Simulation summary

GaPSe₂S₂ in No. 1
functional: r²SCAN+rVV10
calculated Eg (direct): 2.58 eV

CdZnSe2 in P3m1
functional: r²SCAN with spin–orbit coupling
conductivity-to-relaxation-time ratio (undoped, a direction, 600 K): 4.5e-05 ×10¹⁸ per Ω m s
conductivity-to-relaxation-time ratio (undoped, a direction, 900 K): 0.0037 ×10¹⁸ per Ω m s
undoped electrical conductivity over relaxation time along the c axis at 600 K: 4.3e-05 ×10¹⁸ per Ω m s
undoped electrical conductivity over relaxation time along the c axis at 900 K: 0.0036 ×10¹⁸ per Ω m s

Rb2Zn3S4 in Ibam
functional: r2SCAN meta-GGA
shortest Zn–S distance: 2.32 Å
shortest Rb–S distance: 3.42 Å

Pd₄Li₁₅ in No. 220
functional: r2SCAN meta-GGA
Drude plasma frequency: 3.1 eV
vF,rms: 0.45 ×10⁶ m/s
D(EF) including both spins: 0.30 per eV per atom
total e–ph coupling constant: 0.28
transport electron-phonon coupling constant: 0.29
phonon energy at which the cumulative transport electron-phonon coupling reaches half its total: 22 meV

β-FeP₄, positive charge carriers (holes)
functional: r²SCAN with spin–orbit coupling
remark: The undoped crystal's own electrons and holes change the coefficient by 10 μV/K or more up to 10¹⁸ per cm³ at 900 K, and the second set's often at heavier doping and lower temperature too. Those values hang on the gap, and on giving electrons and holes the same relaxation time. r2SCAN usually makes a gap too narrow
Seebeck coefficient α for a doping density of 1e+18/cm³ at 300 K: 612 μV/K
Seebeck coefficient α for a doping density of 1e+19/cm³ at 300 K: 414 μV/K
Seebeck coefficient α for a doping density of 1e+20/cm³ at 300 K: 219 μV/K
Seebeck coefficient α for a doping density of 1e+21/cm³ at 300 K: 62 μV/K

SrGa2O4 in P21/c, electrons
functional: r²SCAN with spin–orbit coupling
Seebeck coefficient α for a doping density of 1e+18/cm³ at 600 K: -458 μV/K
Seebeck coefficient α for a doping density of 1e+19/cm³ at 600 K: -264 μV/K
Seebeck coefficient α for a doping density of 1e+20/cm³ at 600 K: -100 μV/K

BaFeC₂O₆ in No. 2
functional: HSE06 hybrid DFT
high-frequency dielectric constant: 2.87
RI: 1.69
refractive index anisotropy (Δn): 0.195
sub-bandgap reflectance: 0.066
αel: 11.6 Å³ per formula unit

NaGa(SeO3)2 in Pnma
functional: HSE06 hybrid DFT
high-frequency dielectric constant: 3.21
RI: 1.79
refractive index anisotropy (Δn): 0.100
sub-bandgap reflectance: 0.080
αel: 13.1 Å³ per formula unit

MoWSe₄ in No. 187
functional: r²SCAN and r²SCAN+rVV10
remark: signs depend on the cell's orientation
clamped-ion electro-optic coefficient r22: 0.17 pm/V

sphene (TiCaSiO₅) in No. 15
functional: r2SCAN meta-GGA
high-frequency dielectric constant: 4.11
ε_ionic: 70.3
RI: 2.03
refractive index anisotropy (Δn): 0.213
sub-bandgap reflectance: 0.115
αel: 11.2 Å³ per formula unit
expt.: refractive index = 1.9 (sphene (titanite), at 589 nm, least principal value); TiCaSiO5 (sphene): size of the birefringence = 0.134 (at 589 nm)

BaB₂F₈ in No. 12, positive charge carriers (holes)
functional: HSE06 with spin–orbit coupling
remark: The holes are so heavy that they may hop rather than move in bands, which the calculation assumes
Seebeck coefficient α for a doping density of 1e+18/cm³ at 600 K: 880 μV/K
Seebeck coefficient α for a doping density of 1e+19/cm³ at 600 K: 682 μV/K
Seebeck coefficient α for a doping density of 1e+20/cm³ at 600 K: 483 μV/K
Seebeck coefficient α for a doping density of 1e+21/cm³ at 600 K: 287 μV/K

Al₂MgS₄ in No. 166
functional: r²SCAN+rVV10
vibrational free energy at 50 K: 51 meV/atom
vibrational free energy at 100 K: 49 meV/atom
vibrational free energy at 200 K: 38 meV/atom
vibrational free energy at 298 K: 19 meV/atom
vibrational free energy at 600 K: -81 meV/atom
vibrational free energy at 1000 K: -270 meV/atom

AgLaBaTe₂S in No. 63
functional: HSE06 with spin–orbit coupling
thermoelectric power of the undoped crystal parallel to the a axis at 900 K: -69 μV/K
intrinsic b-axis thermopower at 900 K: 81 μV/K
Sc (undoped, 900 K): -668 μV/K

CaSnO3 in Pnma
functional: HSE06 hybrid DFT
high-frequency dielectric constant: 3.75
RI: 1.94
refractive index anisotropy (Δn): 0.009
sub-bandgap reflectance: 0.102
αel: 7.07 Å³ per formula unit

SnBa₃P₃ in No. 14, for T = 300 K
functional: r²SCAN+rVV10
median mean free path (MFP) of heat-conducting phonons: 26 nm
median speed of heat-carrying phonons: 1.9 km/s
κ-weighted median phonon relaxation time: 11 ps

Ti₄GeSi₇ in No. 24, for T = 300 K
functional: r2SCAN meta-GGA
median mean free path (MFP) of heat-conducting phonons: 100 nm
median speed of heat-carrying phonons: 4.4 km/s
κ-weighted median phonon relaxation time: 16 ps